| Formula | Symmetry | Case | Method | Remark | Result |
|---|---|---|---|---|---|
| monoclinic Mo4SSeTe6 | Pm | +1.5% uniaxial strain along [010] | rev-vdW-DF2 | - | total energy per atom referenced to zero strain 1.989 meV/atom; stress along the uniaxial loading direction (positive for tension) 1.817 GPa |
| orthorhombic W2TeO9 | Cmmm | -3.6% uniaxial strain along [001] | PET-OMat-S (machine-learned potential) | - | total energy per atom referenced to zero strain 37.11 meV/atom; stress along the uniaxial loading direction (positive for tension) -22.77 GPa |
| Ga3AlAs4 | Cm | +4.5% uniaxial strain along [001] | PBEsol | doubtful | total energy per atom referenced to zero strain 12.80 meV/atom |
| trigonal Ag2PbAsI | P3m1 | -0.75% biaxial strain in the (0001) plane | PBEsol | - | total energy per atom referenced to zero strain 0.633 meV/atom; mean in-plane stress σ∥ (positive = tensile) -0.499 GPa |
| tetragonal Cd5S2Se2Te | I-4m2 | -3% uniaxial strain along [001] | Stillinger-Weber (force field) | - | total energy per atom referenced to zero strain 5.090 meV/atom; stress along the uniaxial loading direction (positive for tension) -1.940 GPa |
| orthorhombic tetraindium triselenide | Pnnm | +3.6% biaxial strain in the (001) plane | PET-OMAD-S (machine-learned potential) | - | total energy per atom referenced to zero strain 10.22 meV/atom; mean in-plane stress σ∥ (positive = tensile) 1.609 GPa |
| nickel selenide | - | freestanding sheet, +4% biaxial strain in its plane | SevenNet-0 (machine-learned potential) | - | total energy per atom referenced to zero strain 5.723 meV/atom; average in-plane stress (tensile positive) 0.639 N/m |
| rhombohedral InGaAl2O6 | R3 | +2% uniaxial strain along [0001] | RPBE | - | total energy per atom referenced to zero strain 3.441 meV/atom; stress along the uniaxial loading direction (positive for tension) 5.314 GPa |
| C | Fd-3m | +2% biaxial strain in the (001) plane, other dimensions held | LDA | - | total energy per atom referenced to zero strain 15.95 meV/atom; mean in-plane stress σ∥ (positive = tensile) 22.21 GPa |
| tetragonal MgHgS2 | P-4m2 | -3.6% biaxial strain in the (001) plane, other dimensions held | PBEsol | - | total energy per atom referenced to zero strain 27.49 meV/atom; mean in-plane stress σ∥ (positive = tensile) -5.451 GPa |
| monoclinic indium disilicate | C2/m | +2.25% biaxial strain in the (100) plane, other dimensions held | PET-OMAD-S (machine-learned potential) | - | total energy per atom referenced to zero strain 12.45 meV/atom; mean in-plane stress σ∥ (positive = tensile) 7.030 GPa |
| spinel germanium nitride | - | +2% biaxial strain in the (111) plane | PET-OMat-S (machine-learned potential) | - | total energy per atom referenced to zero strain 12.87 meV/atom; mean in-plane stress σ∥ (positive = tensile) 9.653 GPa |
| GeSi2O6 | C2 | +0.8% uniaxial strain along [100] | rigid-ion Morse (force field) | - | total energy per atom referenced to zero strain 0.144 meV/atom; stress along the uniaxial loading direction (positive for tension) 0.463 GPa |
| Co2Ag | I4/mmm | -1.2% biaxial strain in the (001) plane | EAM (force field) | - | total energy per atom referenced to zero strain 1.477 meV/atom; mean in-plane stress σ∥ (positive = tensile) -1.524 GPa |
| rhombohedral CrFeCo4Ge2 | R-3m | +1% biaxial strain in the (0001) plane | PET-OMat-S (machine-learned potential) | - | total energy per atom referenced to zero strain 2.750 meV/atom; mean in-plane stress σ∥ (positive = tensile) 3.671 GPa |
| Zr3Te2S | R32 | +1.6% biaxial strain in the (0001) plane, other dimensions held | PET-OMat-S (machine-learned potential) | - | total energy per atom referenced to zero strain 7.296 meV/atom; mean in-plane stress σ∥ (positive = tensile) 3.150 GPa |
| orthorhombic HfSn3O8 | Cmmm | -1.5% biaxial strain in the (001) plane, other dimensions held | SevenNet-0 (machine-learned potential) | - | total energy per atom referenced to zero strain 6.783 meV/atom; mean in-plane stress σ∥ (positive = tensile) -5.967 GPa |
| rhombohedral In3GaAs2Sb2 | R3m | +1% uniaxial strain along [11-20] | PBE | - | total energy per atom referenced to zero strain 0.513 meV/atom; stress along the uniaxial loading direction (positive for tension) 0.575 GPa |
| cubic lead metasilicate | Pm-3m | +4.5% shear strain between [001] and [110] | PBEsol | - | total energy per atom referenced to zero strain 13.13 meV/atom; shear stress component 9.214 GPa |
| orthorhombic HfTiV2O8 | Cmm2 | +2% biaxial strain in the (010) plane, other dimensions held | PET-OMat-S (machine-learned potential) | - | total energy per atom referenced to zero strain 14.93 meV/atom; mean in-plane stress σ∥ (positive = tensile) 10.38 GPa |
| hexagonal Au2AgSn | P-6m2 | -1% biaxial strain in the (0001) plane | PET-OMAD-S (machine-learned potential) | - | total energy per atom referenced to zero strain 1.208 meV/atom; mean in-plane stress σ∥ (positive = tensile) -0.893 GPa |
| rhombohedral GeSi4 | R3m | +3% uniaxial strain along [0001], other dimensions held | Tersoff (force field) | - | total energy per atom referenced to zero strain 10.26 meV/atom; stress along the uniaxial loading direction (positive for tension) 5.236 GPa |
| cubic perovskite barium zirconate | - | +0.75% uniaxial strain along [001] | PET-OMat-S (machine-learned potential) | - | total energy per atom referenced to zero strain 0.642 meV/atom; stress along the uniaxial loading direction (positive for tension) 1.794 GPa |
| trigonal InGaPSb | P3m1 | +1.2% biaxial strain in the (0001) plane | PBEsol | - | total energy per atom referenced to zero strain 2.991 meV/atom; mean in-plane stress σ∥ (positive = tensile) 1.518 GPa |
| monoclinic Pt2Ni2GeSi3 | Pm | -1.6% biaxial strain in the (100) plane | PBEsol | doubtful | total energy per atom referenced to zero strain 6.168 meV/atom |
| tetragonal BaTiO3 | P4mm | +5.4% shear strain between [110] and [001] | PBEsol | doubtful: the cells may differ in a second way, such as a distortion that only some of them made, so their differences needn't come from the stated change | total energy per atom referenced to zero strain 10.88 meV/atom; shear stress component 5.625 GPa |
| MgCdZnO3 | P21 | -1.5% biaxial strain in the (001) plane | MACE-MPA-0+D3(BJ) (machine-learned potential) | - | total energy per atom referenced to zero strain 2.799 meV/atom; mean in-plane stress σ∥ (positive = tensile) -2.325 GPa |
| Ba3ZrTi2O9 | Pmm2 | -2% uniaxial strain along [001] | rigid-ion Morse (force field) | doubtful | total energy per atom referenced to zero strain 4.100 meV/atom; stress along the uniaxial loading direction (positive for tension) -4.974 GPa |
| Ta3WMo4N4 | P4mm | +0.75% biaxial strain in the (001) plane | PET-MAD-S 1.6 (machine-learned potential) | - | total energy per atom referenced to zero strain 2.356 meV/atom; mean in-plane stress σ∥ (positive = tensile) 4.047 GPa |
| orthorhombic RbKCu2O4 | Amm2 | +1.6% biaxial strain in the (001) plane, other dimensions held | MACE-MPA-0+D3(BJ) (machine-learned potential) | doubtful: it relaxed to a cell whose proportions differ from the given one's by over 8% | total energy per atom referenced to zero strain 3.275 meV/atom; mean in-plane stress σ∥ (positive = tensile) 1.754 GPa |
| rhombohedral Co2Cu3 | R-3m | +1.5% biaxial strain in the (0001) plane | EAM (force field) | - | total energy per atom referenced to zero strain 4.447 meV/atom; mean in-plane stress σ∥ (positive = tensile) 3.880 GPa |
| tsumoite (bismuth monotelluride) | - | +1.2% biaxial strain in the (0001) plane | PBE+D3(BJ) | - | total energy per atom referenced to zero strain 1.916 meV/atom; mean in-plane stress σ∥ (positive = tensile) 0.753 GPa |